| Crystal | Symmetry | Method | Volume [Å³/atom] |
|---|---|---|---|
| YGaSc₄Al₄N₁₀ | C2 | PET-MAD-S 1.6+D3(BJ) (machine-learned potential) | 10.1 |